Calculated properties

* Sr2ZnSbAs (space group Cmc21, #36): r2SCAN cell volume per atom 30.2 Å³ per atom